First-principles data

Within PBEsol, SnSi3CGe3 [Pm] is found to have a bulk modulus of 81 GPa.
Within PBEsol, CuRhScZr [#216] is found to have a density of states within about 0.2 eV of the Fermi level of 0.746 states/eV per atom and a mean Fermi velocity of 3.925 10⁵ m/s.
Si5Sn [#119] (uniaxial strain ε = -1.5% along [001]) was studied in revPBE0, where its calculated smallest direct gap equals 1.535 eV.
Within LDA, Co5Ru [#65] (remark: doubtful: it includes the strain energy of another functional's geometry) is found to have an energy of formation of 0.19 eV per atom.
In2SSe2 [#9] was studied in LDA, where its calculated band gap equals 0.71 eV.
SSc4Se5 [#6] was studied in vdW-DF2, where its volume equals 26.0 Å³ per atom.
Within EAM (force field), PdPt7Zr [#42] is found to have a volume of 15.9 Å³ per atom.
Within PET-OMAD-S (machine-learned potential), Al5As4Sb [#160] is found to have a shear modulus (Hill average) of 33.32 GPa, a Young's modulus (Hill average) of 84.80 GPa, an elastic constant C11 of 110.3 GPa, an elastic constant C12 of 39.52 GPa, an elastic constant C13 of 33.70 GPa and an elastic constant C33 of 125.0 GPa.
Within r²SCANh, Ga4In2P3Sb3 [#156] is found to have a calculated band gap of 0.44 eV.
Within r2SCAN, NbCo2Cu [P4/mmm] is found to have a lowest optical phonon at the zone centre (negative if imaginary) of 153.9 cm⁻¹.
AsPZr4 [#74] was studied in r²SCAN+SOC, where its energy of formation equals -1.04 eV per atom.
Within OFR2, AuNiSn2 [#164] is found to have a density of states within about 0.4 eV of the Fermi level of 0.447 states/eV per atom and an energy of mixing from AuSn and NiSn in the P63/mmc structure of -22.95 meV/atom.
Within r2SCAN, Au3Ag2 [C2/m] is found to have a lattice constant a of 9.627 Å, a lattice constant b of 2.912 Å, a lattice constant c of 7.127 Å, a density of 15.38 g/cm³, a mean distance to the nearest neighbour of 2.895 Å and a β of the conventional cell of 119.3 °.
NbTaCN [P31m] was studied in r2SCAN, where its calculated band gap equals 0.00 eV.
Within r²SCAN+D3(BJ), As2H2O6Zr [#164] (remark: doubtful) is found to have a mean electron mass of 0.78 electron masses.
B2 titanium aluminide [#221] was studied in optB86b-vdW (remark: without LO-TO splitting), where its top optical phonon equals 316 cm⁻¹.
Within AM05, vanadium digermanide [#139] (+5.4% [001]/[110] shear strain) (remark: without LO-TO splitting) is found to have a top optical phonon of 266 cm⁻¹.
Within PBEsol, BNiRh2Sc [#123] is found to have an energy of formation of -0.72 eV per atom.
Within HSE06, B2ReTi [#38] is found to have an energy of formation of -0.82 eV per atom.
IrSnTe [#14] was studied in HSE06, where its calculated smallest direct gap equals 0.915 eV and its hole mass (harmonic mean over directions) equals 0.239 m_e.
Within PBEsol+D3(BJ), CaIO6RbSr [#146] (at 5 GPa) is found to have a volume of 14.6 Å³ per atom.
Within r2SCAN, Rh4NiAu [P4/mmm] is found to have a density of states within about 0.2 eV of the Fermi level of 1.516 states/eV per atom.
Within PBEsol, Pt5Ta [#65] (at 2 GPa) (remark: without LO-TO splitting) is found to have a top optical phonon of 185 cm⁻¹.
Within HSE06, CuIr2Rh2RuW2 [#21] is found to have a calculated band gap of 0.00 eV.